compound	symmetry	method	formation energy from the elements [eV atom⁻¹]
Mg2CdZnSe4	I-4	DFT (r2SCAN)	-1.13
ZnCu₂GeTe₂Se₂	C2	r2SCAN+rVV10	-0.30
Sb₂OSe₂	C2/m	r2SCAN+rVV10	-0.67
ThP₂S₆	P4₂/m	r2SCAN+rVV10	-0.99